Simulation summary

When rhombohedral AlBP₂ (R3m, rhombohedral) is calculated with PET-OMat-S+D3(BJ) (machine-learned potential) (remark: without LO-TO splitting), the highest-frequency Γ mode without LO–TO splitting is 719 cm^-1.
We ran r2SCAN meta-GGA on K2CuAs (Cmcm) and found that its enthalpy of formation is -0.46 eV atom⁻¹.